Calculated properties

LiCa2ScTe4 (P2/m, No. 10) by r2SCAN+rVV10 shifted to the HSE06 gap → principal index of refraction at λ = 589 nm with vibration direction 45° from c 3.04, real part of the refractive index for E ∥ b at 589 nm 3.07, refractive index for 589 nm light polarised at an angle of 26° to the a-axis 3.39